| crystal | symmetry | method | formation energy [eV/atom] |
|---|---|---|---|
| Cs2AuMnBr6 | I4/mmm | r2SCAN | -1.40 |